Compound	Space group	System	Theory	Remark	Result	experimental value
intermetallic TiIr2Al	Fm-3m, no. 225	-	GW (G0W0@PBEsol)	-	density of electronic states g(E) within roughly 0.2 eV on either side of the Fermi level 1.080 states/eV per atom; mean Fermi velocity ⟨vF⟩ 2.611 10⁵ m/s	-
intermetallic Mg4IrPtAl2	P-6m2, no. 187	at 6 GPa	WC	-	density of electronic states g(E) within roughly 0.2 eV on either side of the Fermi level 0.443 states/eV per atom	-
Ir2PtNi	I-4m2	-	vdW-DF2	doubtful: the average over energy may be far from the value at the Fermi level itself, and can even change the other way	density of electronic states g(E) within roughly 0.2 eV on either side of the Fermi level 1.192 states/eV per atom	-
Sc4C2SbAs	P-6m2, no. 187	+1% equibiaxial strain in (11-20)	TPSS	-	density of electronic states g(E) within roughly 0.2 eV on either side of the Fermi level 0.297 states/eV per atom	-
intermetallic LuNi2	Fd-3m, no. 227	in the ScNi2 lattice	r²SCAN	-	density of electronic states g(E) within roughly 0.2 eV on either side of the Fermi level 0.523 states/eV per atom; largest local spin magnetic moment μ_spin 0.000 Bohr magnetons	-
tetrataenite (FeNi)	-	+0.75% uniaxial strain parallel to [110]	GGA-PBEsol	-	density of electronic states g(E) within roughly 0.2 eV on either side of the Fermi level 0.645 states/eV per atom; mean Fermi velocity ⟨vF⟩ 4.573 10⁵ m/s; degree of spin polarisation around EF -29.23 %; largest local spin magnetic moment μ_spin 2.548 Bohr magnetons; E_strained − E_unstrained 0.243 meV atom⁻¹; σ_uniaxial (tensile > 0) 1.071 GPa	unstrained Fe0.5Ni0.5 (alloy, Fm-3m): ordered moment = 2.6 μB (for Fe, neutron diffraction and magnetometry)
calcium nickel arsenide (Ca2Ni3As)	R-3m, no. 166	-	MS2	-	density of electronic states g(E) within roughly 0.2 eV on either side of the Fermi level 0.549 states/eV per atom	-
intermetallic SmMn2Sn2	I4/mmm, no. 139	-	HSE	-	density of electronic states g(E) within roughly 0.2 eV on either side of the Fermi level 0.177 states/eV per atom; degree of spin polarisation around EF 20.87 %; largest local spin magnetic moment μ_spin 5.962 Bohr magnetons	-
manganese monoboride	Cmcm, no. 63	+1.6% equibiaxial strain in (010)	HSE	-	density of electronic states g(E) within roughly 0.2 eV on either side of the Fermi level 0.259 states/eV per atom; degree of spin polarisation around EF -2.43 %; largest local spin magnetic moment μ_spin 2.691 Bohr magnetons	-
intermetallic FeCoPt	P6_3/mmc, no. 194	at 6 GPa	GGA-PBEsol	-	density of electronic states g(E) within roughly 0.2 eV on either side of the Fermi level 0.531 states/eV per atom; degree of spin polarisation around EF -48.62 %; largest local spin magnetic moment μ_spin 2.745 Bohr magnetons; orbital part of the moment on the most strongly magnetic element 0.056 Bohr magnetons	-
Ti2TaSiC4	P3m1, no. 156	-	SCAN	-	density of electronic states g(E) within roughly 0.2 eV on either side of the Fermi level 0.334 states/eV per atom	-
Pt2Ni3Al5	C2/m	-1.5% biaxial strain in the (001) plane	HSE	-	density of electronic states g(E) within roughly 0.2 eV on either side of the Fermi level 0.275 states/eV per atom; E_strained − E_unstrained 6.335 meV atom⁻¹; direction-averaged in-plane stress σip (positive for tension) -5.459 GPa	-
intermetallic Pd3Zn2In	P4/mmm, no. 123	-1.2% uniaxial strain parallel to [100]	r²SCAN	-	density of electronic states g(E) within roughly 0.2 eV on either side of the Fermi level 0.350 states/eV per atom; E_strained − E_unstrained 0.025 meV atom⁻¹; σ_uniaxial (tensile > 0) -0.144 GPa	-
cobalt nickel germanide (CoNi2Ge4)	R-3m, no. 166	-	GAM	-	density of electronic states g(E) within roughly 0.2 eV on either side of the Fermi level 0.437 states/eV per atom	-
manganese copper germanide (Mn5CuGe2)	Amm2, no. 38	-2% uniaxial strain parallel to [010]	HSE	-	density of electronic states g(E) within roughly 0.2 eV on either side of the Fermi level 0.378 states/eV per atom; degree of spin polarisation around EF -43.61 %; largest local spin magnetic moment μ_spin 4.062 Bohr magnetons	-
ScZr4TiGe4	P4/m	on the lattice of ScZr4TiSi4	HISS+SOC	-	density of electronic states g(E) within roughly 0.2 eV on either side of the Fermi level 0.530 states/eV per atom	-
intermetallic Nb5Ag	Cmmm, no. 65	-1.6% uniaxial strain parallel to [001]	r²SCAN	-	density of electronic states g(E) within roughly 0.2 eV on either side of the Fermi level 0.920 states/eV per atom; E_strained − E_unstrained 2.605 meV atom⁻¹; σ_uniaxial (tensile > 0) -2.787 GPa	-
intermetallic TiNb2Mn3	P4/mmm, no. 123	+2.4% uniaxial strain parallel to [001]	GGA-PBEsol	doubtful: the average over energy may be far from the value at the Fermi level itself, and can even change the other way	density of electronic states g(E) within roughly 0.2 eV on either side of the Fermi level 0.770 states/eV per atom	-
Ta2WB6	R-3m	-	r²SCAN	-	density of electronic states g(E) within roughly 0.2 eV on either side of the Fermi level 0.344 states/eV per atom	-
intermetallic TaCoCu4	F-43m, no. 216	-	optB86b-vdW	-	density of electronic states g(E) within roughly 0.2 eV on either side of the Fermi level 0.401 states/eV per atom	-
yttrium nickel germanide (Y6NiGe2)	P-62m, no. 189	+1% equibiaxial strain in (10-10)	GGA-PBEsol	-	density of electronic states g(E) within roughly 0.2 eV on either side of the Fermi level 1.389 states/eV per atom; E_strained − E_unstrained 1.251 meV atom⁻¹; direction-averaged in-plane stress σip (positive for tension) 0.838 GPa	-
TaRu	P4/mmm	+0.5% biaxial strain in the (100) plane	TM	-	density of electronic states g(E) within roughly 0.2 eV on either side of the Fermi level 0.987 states/eV per atom; mean Fermi velocity ⟨vF⟩ 4.843 10⁵ m/s; E_strained − E_unstrained 0.943 meV atom⁻¹; direction-averaged in-plane stress σip (positive for tension) 2.032 GPa	-
D019 Ir3W	-	sheared by +6.75% between the [11-20] and [1-100] axes	DFT-LDA	-	density of electronic states g(E) within roughly 0.2 eV on either side of the Fermi level 0.569 states/eV per atom	-
intermetallic Mo5Sn	Cmmm, no. 65	in the Ta5Sn lattice	SOGGA	-	density of electronic states g(E) within roughly 0.2 eV on either side of the Fermi level 1.064 states/eV per atom	-
intermetallic LaMnAl6	P4/mmm, no. 123	in the SrMnAl6 lattice	r²SCAN	-	density of electronic states g(E) within roughly 0.2 eV on either side of the Fermi level 0.324 states/eV per atom; degree of spin polarisation around EF -31.73 %; largest local spin magnetic moment μ_spin 3.134 Bohr magnetons; orbital part of the moment on the most strongly magnetic element 0.006 Bohr magnetons	-
BaSrMg2Si2	P4mm	-1.2% uniaxial strain along [100]	HSE	-	density of electronic states g(E) within roughly 0.2 eV on either side of the Fermi level 0.045 states/eV per atom	-
TaFe2P2	P-3m1	-	rSCAN	-	density of electronic states g(E) within roughly 0.2 eV on either side of the Fermi level 0.895 states/eV per atom	-
lithium calcium zirconium arsenide (Li2CaZrAs4)	P4mm, no. 99	+1.5% (110) biaxial strain, out-of-plane dimension fixed	LAK	-	density of electronic states g(E) within roughly 0.2 eV on either side of the Fermi level 0.317 states/eV per atom; E_strained − E_unstrained 3.680 meV atom⁻¹; direction-averaged in-plane stress σip (positive for tension) 1.954 GPa	-
magnesium scandium telluride (Mg3ScTe4)	Cmmm, no. 65	in the Mg3YTe4 lattice	OFR2	-	density of electronic states g(E) within roughly 0.2 eV on either side of the Fermi level 0.573 states/eV per atom	-
intermetallic MgScTa	I4mm, no. 107	in the MgScZr lattice	GGA-PBEsol	-	density of electronic states g(E) within roughly 0.2 eV on either side of the Fermi level 0.967 states/eV per atom; mean Fermi velocity ⟨vF⟩ 2.740 10⁵ m/s; elastic stiffness constant C11 99.62 GPa; elastic stiffness constant C12 -3.15 GPa; elastic stiffness constant C13 56.69 GPa; elastic stiffness constant C33 28.23 GPa	-
γ-Nb4N3	I4/mmm	-1.5% uniaxial strain along [110]	r²SCAN	-	density of electronic states g(E) within roughly 0.2 eV on either side of the Fermi level 0.365 states/eV per atom; E_strained − E_unstrained 3.544 meV atom⁻¹; σ_uniaxial (tensile > 0) -6.159 GPa	-
VCoGe2	P4/nmm	+1% biaxial strain in the (001) plane	optB88-vdW	-	density of electronic states g(E) within roughly 0.2 eV on either side of the Fermi level 0.826 states/eV per atom; E_strained − E_unstrained 2.341 meV atom⁻¹; direction-averaged in-plane stress σip (positive for tension) 2.520 GPa	-